Simulation summary

transition-state theory on r²SCAN+rVV10 run on a-HfO2 slab with 6.7 surface OH per nm², (cyclopentadienyl)tris(dimethylamido)zirconium adsorbed on a full inhibitor layer of (dimethylamino)trimethylsilane (bound by SiMe3(NMe2) + H* → SiC3H9* + C2H7N; 2.5 per nm²), less one molecule per cell,, 1.19 nm² cell (remark: not checked against measurements; one patch of a glass that a learned potential made; with estimated vibrations) finished: Arrhenius activation energy of molecular desorption (250 °C) = 1.03 eV, log10 of the prefactor of molecular desorption in s⁻¹ (250 °C) = 19.0, log10 of the rate constant of molecular desorption in s⁻¹ (150 °C) = 6.7, log10 of the rate constant of molecular desorption in s⁻¹ (250 °C) = 9.1, log10 of the rate constant of molecular desorption in s⁻¹ (350 °C) = 10.7
rev-vdW-DF2//r²SCAN+rVV10 run on a-Si3N4 with 4.3 NH2/nm² and 4.3 NH/nm², reaction N-H* + HfCl4 → N-HfCl3* + HCl at a full inhibitor layer of octylphosphonic acid (bound by OctPO3H2 + NH2* → PC8H18O3* + NH3; 4.3 per nm²), 1.16 nm² cell (remark: not checked against measurements; from a constrained structure, not a true saddle; its edge-sharing tetrahedra may be unusually reactive; one patch of a glass that a learned potential made; the slab has a lower form) finished: transition-state energy (relative to the separated reactants) = 3.58 eV, activation barrier (from the adsorbed state) = 3.89 eV, shift of the transition-state energy by the inhibitor (inhibited less uninhibited surface, each at its best site) = 4.65 eV
transition-state theory on optB88-vdW//r²SCAN+rVV10 run on OH-covered wurtzite CoO(0001) (5.7 bridging OH/nm²) as a model for the native oxide on Co, reaction RuCpEt(CO)2 → Ru(C5H5)Et(CO)* + CO (RuCpEt(CO)2 = dicarbonyl(cyclopentadienyl)(ethyl)ruthenium), 1.40 nm² cell, gas at 10 Pa (remark: r2SCAN+rVV10 missed its lab check on sticking probabilities; a higher saddle may lie on the way; other bonds change too; this method nearly closes the oxide's gap; with estimated vibrations) finished: log10 of the net rate per site in s⁻¹, ignoring competing reactions (150 °C) = -10.7, log10 of the net rate per site in s⁻¹, ignoring competing reactions (250 °C) = -9.0, log10 of the net rate per site in s⁻¹, ignoring competing reactions (350 °C) = -7.8, log10 of the net rate per site in s⁻¹, ignoring competing reactions (450 °C) = -7.0
r²SCAN+rVV10 run on pristine (100) surface of TiN, bis(ethylcyclopentadienyl)ruthenium adsorbed on a full inhibitor layer of imidazole (bound by imidazole → C3H3N2* + ½ H2; 3.9 per nm²), less one molecule per cell,, 1.78 nm² cell (remark: the inhibitors move aside, over an unknown barrier) finished: shortest distance from the molecule's C to the surface's Ti = 2.62 Å, height of the precursor's Ru above the undisturbed layer's top heavy atom = 0.4 Å, net Bader charge of the adsorbed molecule = 0.10 e
r²SCAN+rVV10 run on clean C54-TiSi2(001), reaction C5H13O2Si* + H2 → C5H14O2Si + H* at a full inhibitor layer of trimethoxy(propyl)silane (bound by Si(nPr)(OMe)3 → SiC5H13O2* + CH3O*; 1.3 per nm²), 1.57 nm² cell (remark: this method missed its lab check on layers' densities and losses; the slab has a lower form) finished: reaction energy (from the separated reactants to the adsorbed products) = 0.30 eV, reaction energy (from the separated reactants to the separated products) = 1.92 eV, desorption energy of the gaseous product = 1.62 eV
rev-vdW-DF2//r²SCAN+rVV10 run on pristine Cu(111), reaction Hf(MeCp)2Me2 → C14H19Hf* + H* (by C-H scission; Hf(MeCp)2Me2 = dimethylbis(methylcyclopentadienyl)hafnium) at a full inhibitor layer of butanethiol (bound by BuSH → C4H9S* + ½ H2; 6.1 per nm²), 1.48 nm² cell (remark: not checked against measurements; a surface atom is drawn up, over an unknown barrier; from a constrained structure, not a true saddle) finished: transition-state energy (relative to the separated reactants) = 3.64 eV, activation barrier (from the adsorbed state) = 4.08 eV, shift of the transition-state energy by the inhibitor (inhibited less uninhibited surface, each at its best site) = 3.10 eV
transition-state theory on ωB97M-V//r²SCAN+rVV10 run on amorphous SiO2 with 4.1 OH per nm², MoO2Cl2 adsorbed on a full inhibitor layer of octylphosphonic acid (bound by OctPO3H2 + OH* → PC8H18O3* + H2O; 4.1 per nm²), 1.45 nm² cell, gas at 10 Pa (remark: not checked against measurements; one patch of a glass that a learned potential made; the slab has a lower form; with estimated vibrations) finished: log10 of the equilibrium fractional coverage by the intact molecule, ignoring reactions (400 °C) = -9.2
r²SCAN+rVV10 run on pristine Ru(0001), reaction Ru(EtCp)2 → C14H17Ru* + H* (by C-H scission; Ru(EtCp)2 = bis(ethylcyclopentadienyl)ruthenium) at a full inhibitor layer of FC6H4NH2 (bound by FC6H4NH2 → C6H5NF* + ½ H2; 2.5 per nm²), 1.57 nm² cell (remark: not checked against measurements) finished: transition-state energy (relative to the separated reactants) = 0.48 eV, activation barrier (from the adsorbed state) = 1.37 eV, shift of the transition-state energy by the inhibitor (inhibited less uninhibited surface, each at its best site) = 2.77 eV, reaction energy (from the separated reactants to the adsorbed products) = -0.46 eV